DFT results

[RPBE ΔSCF on r²SCAN+rVV10 geometries] adsorbate-free Pd (111) facet, surface Pd atom (bonded to 12 Pd; 2.2 Å below the surface's top heavy atom; one of 16 alike): core-level Pd 3d5/2 binding energy (from the Fermi level, calibrated to one measured line) = 335.02 eV, core-level Pd 3d5/2 binding-energy shift (relative to the substrate's own line) = -0.06 eV